First-principles data

1. BiSbSeTe₂ (R3m): PBE+D3(BJ) ΔH_f -0.25 eV per atom
2. Ga3InAs4 (Cm): PBE ΔH_f -0.29 eV per atom
3. RuCoIr (I4mm): PBE (remark: doubtful: it includes the strain energy of another functional's geometry) ΔH_f 0.09 eV per atom
4. ZnCl₂ (Pnnm): PET-MAD-S 1.6 (machine-learned potential) ΔH_f -1.31 eV per atom; vs measured: ZnCl2 (phase not stated): formation enthalpy -415 kJ/mol (298 K)